{"compound": "Gd2AuGa7", "space_group": "P4mm", "method": "PBE+U", "formation enthalpy [eV/atom]": -0.45}
{"compound": "ordered Zr0.5Ti0.5Te2", "space_group": "Cmc2_1", "method": "PET-OMAD-S (machine-learned potential)", "remark": "doubtful: it includes the strain energy of another functional's geometry", "formation enthalpy [eV/atom]": -0.65}
{"compound": "alpha-gallium sesquioxide", "method": "DFT-PBE", "remark": "doubtful: it includes the strain energy of another functional's geometry", "formation enthalpy [eV/atom]": -1.77, "expt.": "Ga2O3 (β, monoclinic, C2/m): formation enthalpy -1089.1 kJ/mol"}
{"compound": "ordered Mg0.8Zn0.2O", "space_group": "R-3m", "method": "MACE-MPA-0 (machine-learned potential)", "formation enthalpy [eV/atom]": -2.55}
{"compound": "RuCuGa4", "space_group": "Pmmm", "method": "PBE+rVV10L", "remark": "doubtful: it includes the strain energy of another functional's geometry", "formation enthalpy [eV/atom]": -0.11}
{"compound": "SnPbSi2O8", "space_group": "Pmmm", "method": "DFT-PBEsol", "remark": "doubtful: it includes the strain energy of another functional's geometry", "formation enthalpy [eV/atom]": -1.73}
{"compound": "magnesium ditantalate", "space_group": "Cmmm", "method": "DFT-r2SCAN", "remark": "doubtful: it includes the strain energy of another functional's geometry", "formation enthalpy [eV/atom]": -3.07}
{"compound": "CrFeCoZn", "space_group": "F-43m", "method": "PET-OMat-S (machine-learned potential)", "formation enthalpy [eV/atom]": 0.21}